When Ge2AsTe [R-3m, No. 166] is calculated with r2SCAN+rVV10, the crystal density is 5.69 g/cm³, the E_coh per atom is 3.44 eV/atom and the DOS at EF is 0.074 per eV per atom.
We ran DFT (PBE) on ZnSeO3 [Pnma, No. 62] and found that its crystal density is 5.30 g/cm³, its signed distance to the hull of all other phases (positive above) is 65 meV atom⁻¹ and its E_coh per atom is 3.63 eV/atom. Measurements on ZnSeO3 (α) find a density of 3.94 g/cm³.
When CoFeF6 [P-1] is calculated with r2SCAN+U, the crystal density is 3.84 g/cm³ and the signed distance to the hull of all other phases (positive above) is 2 meV atom⁻¹.
When K8Cu3O8 [C2/m, No. 12] is calculated with r2SCAN meta-GGA, the crystal density is 3.46 g/cm³, the signed distance to the hull of all other phases (positive above) is 47 meV atom⁻¹ and the E_coh per atom is 3.33 eV/atom.
We ran PBEsol against the same mixture on CaTmNiGe3 [Cmmm, No. 65] (compare: mixture) and found that its energy above the competing phase assemblage at the GGA-PBEsol level is 60 meV atom⁻¹.
When BeCN2 [Pc, No. 7] is calculated with r2SCAN+rVV10, the mean atomic volume is 8.8 Å³/atom.
When Sc2(SO4)3 [R32, No. 155] is calculated with DFT (PBE), the heat of formation is -2.02 eV/atom. In the lab, Sc2(SO4)3 (R-3) shows a formation enthalpy of -881 kcal/mol (298 K, solution calorimetry).
When MoKrI3 [P63/mmc, No. 194] is calculated with r2SCAN+rVV10, the crystal density is 4.91 g/cm³, the signed distance to the hull of all other phases (positive above) is 10 meV atom⁻¹ and the E_coh per atom is 2.39 eV/atom.
When SbAsO3 [P21/c, No. 14] is calculated with HSE06 hybrid DFT, the calculated band gap Eg is 4.62 eV.
We ran r2SCAN meta-GGA on PdGeTeO6 [P312] and found that its mean atomic volume is 11.4 Å³/atom.
When AgMnCl3 [R32, No. 155] is calculated with r2SCAN+rVV10, the crystal density is 4.03 g/cm³, the signed distance to the hull of all other phases (positive above) is 22 meV atom⁻¹ and the E_coh per atom is 3.36 eV/atom.
We ran r2SCAN meta-GGA on Fe2AlS4 [Fd-3m, No. 227] (remark: the magnetic order is undecided) and found that its magnetization M is 0.00 μB per atom.
We ran PBE+U on V2SiO4 [Fd-3m, No. 227] and found that its largest atom-resolved magnetic moment is 2.16 μB, its spontaneous magnetization is 0.00 T and its energy of the lowest non-ferromagnetic order relative to the ferromagnetic state is -299 meV per magnetic atom.
When SrLaCuO4 [I4mm, No. 107] is calculated with DFT (PBE), the heat of formation is -2.21 eV/atom.
When La3Al4B12 [I4/mmm, No. 139] is calculated with DFT (PBE), the B0 is 127 GPa.
We ran PET-MAD, by heating in classical dynamics on Cs5Cd2Tl10 [C2/m, No. 12] (temperature: 1200) and found that its lowest temperature at which the thermally averaged structure changes symmetry on heating in MD with a foundation-model potential is 150 K.
When CrTiF6 [P-1] is calculated with r2SCAN+U, the largest atom-resolved magnetic moment is 2.43 μB, the spontaneous magnetization is 0.00 T and the energy of the lowest non-ferromagnetic order relative to the ferromagnetic state is -1.7 meV per magnetic atom.
We ran DFT (PBE) on UGeSe [P4/nmm, No. 129] and found that its crystal density is 9.90 g/cm³, its signed distance to the hull of all other phases (positive above) is 27 meV atom⁻¹, its E_coh per atom is 4.99 eV/atom and its DOS at EF is 1.69 per eV per atom. In experiments on UGeSe (P4/nmm), the density is 9.86 g/cm³ (tetragonal, calculated from X-ray lattice parameters).
When LiH7S4O16 [P-1, No. 2] is calculated with r2SCAN+rVV10, the heat of formation is -1.33 eV/atom.
We ran r2SCAN meta-GGA on monoclinic RhBi2 and found that its magnetization M is 0.00 μB per atom.
When Al2TeSe2 [I41md, No. 109] is calculated with r2SCAN+rVV10, the mean atomic volume is 28.2 Å³/atom.
When orthorhombic SrF2 is calculated with HSE06 hybrid DFT, the heat of formation is -4.03 eV/atom. In the lab, SrF2 (Fm-3m) shows a formation enthalpy of -1216.3 kJ/mol, or -4.202 eV/atom (298 K).
We ran DFT (PBE) on CsBi [I41/a, No. 88] and found that its mean atomic volume is 52.5 Å³/atom.
When IrSbP [P21212, No. 18] is calculated with r2SCAN meta-GGA, the crystal density is 10.22 g/cm³, the signed distance to the hull of all other phases (positive above) is 63 meV atom⁻¹ and the E_coh per atom is 4.92 eV/atom.